Simulation summary

| formula | symmetry | system | functional | remark | result |
|---|---|---|---|---|---|
| CaSiGe | R3m | - | PBEsol | - | density of electronic states g(E) within roughly 0.2 eV on either side of the Fermi level 0.234 states/eV per atom; mean Fermi velocity ⟨v_F⟩ 4.255 10⁵ m/s; Voigt–Reuss–Hill shear modulus 44.62 GPa; VRH Young's modulus 107.4 GPa; elastic stiffness constant C11 122.2 GPa; elastic stiffness constant C12 35.12 GPa |
| WRe | - | (010) film, about 9 Å thick ({110} on the underlying cubic axes), with Ru for the outermost Re | PBE | - | density of electronic states g(E) within roughly 0.2 eV on either side of the Fermi level 1.304 states/eV per atom |
| ordered PdSi0.5Ge0.5 | P21 | - | PBE | - | density of electronic states g(E) within roughly 0.2 eV on either side of the Fermi level 0.306 states/eV per atom |
| Co2GaAl2 | P3m1 | (11-20)-oriented surface, 8.0 Å film | PBE | - | density of electronic states g(E) within roughly 0.2 eV on either side of the Fermi level 0.856 states/eV per atom |
| ordered Zr0.5Ti0.5N | P-6m2 | (11-20)-oriented surface, 9.1 Å film | r2SCAN | - | density of electronic states g(E) within roughly 0.2 eV on either side of the Fermi level 0.406 states/eV per atom |
| copper | - | (111)-oriented surface, 4.2 Å film | PBEsol | - | density of electronic states g(E) within roughly 0.2 eV on either side of the Fermi level 0.336 states/eV per atom |
| HfNi2Si2 | I4/mmm | (100)-oriented surface, 7.5 Å film | PBE | - | density of electronic states g(E) within roughly 0.2 eV on either side of the Fermi level 0.842 states/eV per atom |
| Pd | - | (10-10) film, about 14 Å thick | PBE | - | density of electronic states g(E) within roughly 0.2 eV on either side of the Fermi level 2.131 states/eV per atom |
| zirconium monogermanide | - | (10-10)-oriented film, about 10 Å thick | PBEsol | doubtful | density of electronic states g(E) within roughly 0.2 eV on either side of the Fermi level 0.294 states/eV per atom |
| CoFe | - | (110)-oriented film, about 12 Å thick, with Al for the outermost Fe | LDA | - | density of electronic states g(E) within roughly 0.2 eV on either side of the Fermi level 0.809 states/eV per atom; DOS spin polarization near E_F -33.58 %; largest single-site spin moment (m_max) 2.552 μ_B |
| NiCu5 | C2/m | (010) surface, 3.8 Å film | PBE | - | density of electronic states g(E) within roughly 0.2 eV on either side of the Fermi level 0.576 states/eV per atom |
| HfNiSi2 | Pmn21 | (100)-oriented surface, 7.7 Å film | WC | - | density of electronic states g(E) within roughly 0.2 eV on either side of the Fermi level 0.378 states/eV per atom |
| nickel | - | (111)-oriented surface, 5.9 Å film | PBEsol | - | density of electronic states g(E) within roughly 0.2 eV on either side of the Fermi level 1.793 states/eV per atom; DOS spin polarization near E_F -82.71 %; largest single-site spin moment (m_max) 0.737 μ_B |
| NbSn3S8 | P-3m1 | atomically thin sheet, 2 layers | r2SCAN+rVV10 | doubtful: the cells may differ in a second way, such as a distortion that only some of them made, so their differences needn't come from the stated change | density of electronic states g(E) within roughly 0.2 eV on either side of the Fermi level 0.326 states/eV per atom |
| PdAu2 | - | (001)-oriented film, about 12 Å thick | r2SCAN+SOC | - | density of electronic states g(E) within roughly 0.2 eV on either side of the Fermi level 0.406 states/eV per atom |
| molybdenum | - | (111)-oriented film, about 13 Å thick | PW91 | - | density of electronic states g(E) within roughly 0.2 eV on either side of the Fermi level 0.849 states/eV per atom |